{"formula": "α-aluminum(III) oxide", "sg": "R-3c, #167", "case": "Ca-for-Al substitution paired with a C-for-Al substitution, charge -1, spin 1/2, about C1 symmetry, nucleus: O with 1 C at 1.35 Å and 2 Al at 1.89 to 2.08 Å, 1.35 Å from the atom with the most spin", "xc": "DD-PBE0 on HSE06 geometries", "¹⁷O Fermi contact term [MHz]": -39.3, "anisotropic ¹⁷O hyperfine coupling constant b (A∥ = a + 2b) [MHz]": -12.7, "nuclear quadrupole coupling constant of ¹⁷O [MHz]": -8.31, "spin-up minus spin-down electron count in the atom's Voronoi cell [electrons]": 0.064}